First-principles data

We ran DFT-PBEsol on NpMn2 [Fd-3m] (remark: doubtful) and found that its V/N is 13 Å³ per atom.

When RbAgC2 [P42/mmc] is calculated with DFT (r2SCAN), the V/N is 27 Å³ per atom.